With DFT (PBEsol), we obtain for zircon-type BNbO4 an E_f of -2.67 eV/atom. With r2SCAN meta-GGA, we obtain for tetragonal Ba2SnNbO6 (P4/mmm) (remark: doubtful: it includes the strain energy of another functional's geometry) an E_f of -2.81 eV/atom. With PET-OMAD-S (machine-learned potential), we obtain for orthorhombic AgGaS2 (Pmn21) an E_f of -0.43 eV/atom. In the lab, AgGaS2 (I-42d) shows a formation enthalpy of -302.8 kJ/mol (298 K, EMF). With MACE-MPA-0 (machine-learned potential), we obtain for hexagonal Li9Ge4 (P63/mmc) an E_f of -0.35 eV/atom.